Computed values

formula	symmetry	system	theory	remark	result	experiment
monoclinic HZO	Pc	W-Sc pair (WHf–ScHf), an ordered alloy	r2SCAN meta-GGA	-	binding energy (positive if they attract) (Sc_Hf(0) + W_Hf(+2) → Sc_Hf–W_Hf(+2)) 0.16 eV; binding energy (positive if they attract) (Sc_Hf(-1) + W_Hf(+2) → Sc_Hf–W_Hf(+1)) 0.41 eV; binding energy (positive if they attract) (Sc_Hf(-1) + W_Hf(+1) → Sc_Hf–W_Hf(0)) 0.22 eV; binding energy (positive if they attract) (Sc_Hf(-1) + W_Hf(0) → Sc_Hf–W_Hf(-1)) 0.03 eV; binding energy (positive if they attract) (Sc_Hf(-1) + W_Hf(-1) → Sc_Hf–W_Hf(-2)) -0.07 eV	-
CaV$_{1.75}$Al$_{0.25}$O$_{4}$	P2$_{1}$/c	disordered solid solution	r2SCAN+U	-	formation energy -2.88 eV per atom	-
chalcopyrite zinc germanium arsenide(101) surface	I-42d	half a layer of As termination above Zn, As and Ge, from the bulk band edges	r2SCAN meta-GGA	-	electron affinity 4.08 eV	ZnGeAs2 (chalcopyrite, I-42d): electron affinity 4.2 eV
rhombohedral tricalcium tungstate	R-3	substitutional Sm on the Ca site (SmCa)	r2SCAN with HSE06 band edges	further charges may be stable	zero phonon line (hole capture at charge 0) 3.76 eV; relaxation energy (hole capture at charge 0) 0.93 eV; mean phonon energy (hole capture at charge 0) 82 meV; lower bound on the Huang Rhys factor (hole capture at charge 0) 11.3; classical barrier to nonradiative capture (hole capture at charge 0) 2.16 eV; emission peak if radiative (hole capture at charge 0) 2.83 eV	-
CaZn3O4	Cm	interstitial O	r2SCAN with HSE06 band edges	further charges may be stable	transition level above valence band (+1/0) 0.93 eV; transition level below conduction band (+1/0) 2.09 eV; transition level above valence band (0/-2) 2.34 eV; transition level below conduction band (0/-2) 0.68 eV	-
monoclinic Cs$_{2}$RbGe$_{2}$Br$_{7}$	C2/m	Ge vacancy (VGe), in equilibrium with the phases into which the crystal would decompose	r2SCAN+rVV10 with HSE06 band edges	further charges may be stable	formation energy with Fermi level in mid gap -0.57 eV	-
cubic ZrNi$_{2}$Zn$_{20}$	Fd-3m	dilute Mn dopant	r2SCAN meta-GGA	it replaces Ni	heat of solution at saturation -0.14 eV; change of volume 6.4 Å³ per solute atom; solute moment 2.9 μB	-
RbBe2(BO3)F2	R-3c	neutral Be vacancy, Be-rich	r2SCAN meta-GGA	-	formation energy 9.87 eV	-
BaThBr6	Pmma	Br vacancy, site 2f at 0.25 0.5 0.04	r2SCAN+rVV10 with HSE06 band edges	further charges may be stable	transition level above valence band (+1/0) 3.23 eV; transition level below conduction band (+1/0) 0.77 eV	-
monoclinic bismuth selenite	P2$_{1}$/c	O vacancy (VO), site 4e at 0.06 0.05 0.43, in the growth that favours it most	r2SCAN with HSE06 band edges	further charges may be stable	formation energy with Fermi level at valence band top (charge +2) -2.45 eV; formation energy with Fermi level at valence band top (charge +1) -1.11 eV; formation energy with Fermi level at valence band top (charge 0) 1.07 eV	-
SrAgGa	P-6m2	(0001) surface, ending in half a plane of Sr over AgGa	r2SCAN meta-GGA	-	surface energy 0.84 J/m²	-
CsK2Sc(PO4)2	P-3m1	(01-11) surface, ending in half a plane of CsO2 over K, from the bulk band edges	HSE06 hybrid DFT	-	electron affinity 0.31 eV	-